DFT results

adsorbate-free monoclinic HfO2(001) surface, ordered monolayer of the alcohol C12H26O (R-OH → RO* + H*, R = dodecyl, H* on a surface anion), areal density 3.79 nm⁻², 1-molecule supercell | optB88-vdW on rev-vdW-DF2 geometries (remark: not checked against measurements) | reaction energy per molecule (from the uncoated surface and the gas, negative if favourable) -3.46 eV
amorphous InGaZnO4 (cooled at 3 K/ps), Ga atom (bonded to 4 O at 1.78 to 1.91 Å), defect-free, quenched sample 8 | r2SCAN meta-GGA (remark: such values missed their lab check; a learned potential made the glass) | quadrupole coupling C_Q of ⁷¹Ga -20.2 MHz | field-gradient asymmetry η 0.88
CH3C adsorbed on the (110) facet of tetragonal-phase MoSi2 terminated by molybdenum and silicon | r2SCAN+rVV10//rev-vdW-DF2 (remark: the same calculation in rev-vdW-DF2 missed its lab check) | formation energy (against CH4(g) and H2(g)) 1.08 eV
HCHO adsorbed on Ni/Si-terminated NiSi(010) (axes b < a < c) | detailed balance with unit sticking on rev-vdW-DF2 (remark: this method missed its lab check on binding energies) | log10 of the desorption rate constant in s⁻¹ (200 °C) -7.0 | log10 of the desorption rate constant in s⁻¹ (300 °C) -2.8 | log10 of the desorption rate constant in s⁻¹ (400 °C) 0.1